Calculated properties

[Zr(C3H2O4)(OH)3(H2O)]− in water, distorted octahedral, singlet, ligand bound by 2 carboxyl O; ligand, in any protonation state: malonate / B3LYP-D4/C-PCM with no outer waters / max. harmonic vib. freq.: 3842 cm^-1